First-principles data

an K atom dissolved interstitially in amorphous La2Si2O7 (charge +1, mean over cells) was studied in RPA on r2SCAN's orbitals (remark: not checked against measurements; a learned potential made the glass; from 1 of 2 cells), where its change from r2SCAN in the barrier to migrate 10 Å from its lowest site equals 0.03 eV.
Within RPA on r2SCAN's orbitals, an Al atom dissolved interstitially in amorphous TiO2 (charge +3, mean over cells) (remark: not checked against measurements; a learned potential made the glass; from 1 of 3 cells) is found to have a change from r2SCAN in the barrier to migrate 10 Å from its lowest site of -0.09 eV.
an Al atom dissolved interstitially in amorphous Na2Si2O5 (charge +3, mean over cells) was studied in RPA on r2SCAN's orbitals (remark: not checked against measurements; a learned potential made the glass; a lower path may be missing; from 1 of 2 cells), where its change from r2SCAN in the barrier to migrate 10 Å from its lowest site equals -0.02 eV.
Within RPA on r2SCAN's orbitals, an extra Li atom in amorphous SiO2 (charge +1, mean over cells) (remark: not checked against measurements; a learned potential made the glass; from 1 of 4 cells) is found to have a change from r2SCAN in the barrier to migrate 10 Å from its lowest site of 0.04 eV.
Within RPA on r2SCAN's orbitals, borosilicate glass (4 B : 15 Si) with a single Li interstitial (charge +1, mean over cells) (remark: not checked against measurements; the glass is a bond-switching model; from 1 of 2 cells) is found to have a change from r2SCAN in the barrier to migrate 10 Å from its lowest site of 0.03 eV.
Within RPA on r2SCAN's orbitals, a single interstitial Al atom in a-SiBCN:H with 8% H (charge +1, mean over cells) (remark: not checked against measurements; the glass is a bond-switching model; the guest binds to a flaw of the glass in some cells; a lower path may be missing; from 1 of 3 cells) is found to have a change from r2SCAN in the barrier to migrate 10 Å from its lowest site of -0.25 eV.
Within RPA on r2SCAN's orbitals, an Cu atom dissolved interstitially in amorphous Si2N2O (charge +1, mean over cells) (remark: not checked against measurements; a learned potential made the glass; the guest binds to a flaw of the glass in some cells; from 1 of 3 cells) is found to have a change from r2SCAN in the barrier to migrate 10 Å from its lowest site of -0.13 eV.